When Zr7TaCo2Ni2 (space group Cmm2) is calculated with PBEsol, the formation energy per atom is -0.30 eV/atom.
When Ga1 In5 Y6(100) surface (space group Cmmm) (7.8 Å slab) is calculated with HSE06, the calculated energy gap is 0.00 eV.
When Co substituting for Ni in Rb2NiBr4Cl2 (space group I4/mmm) (1 in 4) is calculated with PBEsol (remark: doubtful: the moment doesn't fit the electron count, so bands are partly filled on this k-mesh), the DOS within ~0.4 eV of E_F is 0.462 states/eV per atom, the degree of spin polarisation around E_F is -16.02 %, the cell spin magnetic moment is 0.567 μ_B and the maximum local spin moment is 0.463 μ_B.
When In2 Mn1 Se6 Zr2(110) surface (space group C2/m) (10.9 Å slab) is calculated with PBEsol, the net magnetization is 0.45 μB per atom.
When As4 Cd4 Ge3 P4 Si1 (space group P1) is calculated with r2SCAN, the atomic volume is 23.5 Å³ per atom.
We ran PBEsol+SOC on Cl5 Fr2 Mo1 O1 (space group I4mm) and found that its net magnetization is 0.11 μB per atom.
We ran r2SCAN on S4 V5(101) surface (space group I4/m) (5.9 Å slab) and found that its average nearest-neighbor distance is 2.294 Å, its extent of the slab's atomic coordinates along the surface normal is 4.718 Å and its shortest interatomic distance is 2.225 Å.
When rocksalt cerium monoxide(001) surface (7.4 Å slab) is calculated with LDA (remark: doubtful: it includes the strain energy of another functional's geometry), the E_surf is 1.45 J/m2.
When As3 Mg1 P1 (space group Pc) is calculated with PET-OMat-S (machine-learned potential), the atomic volume is 23.0 Å³ per atom.
We ran HSE06 on Bi3 Sc1 Se6(010) surface (space group P21/m) (8.0 Å slab) and found that its calculated direct gap E_g,dir is 1.563 eV.
When Al2 Ni1 Pt1(110) surface (space group Fm-3m) (4.2 Å slab) is calculated with HSE06, the DOS within ~0.2 eV of E_F is 0.530 states/eV per atom.
When In5 Se3 Y4 (space group C2/m) is calculated with PBEsol, the DOS within ~0.4 eV of E_F is 0.439 states/eV per atom.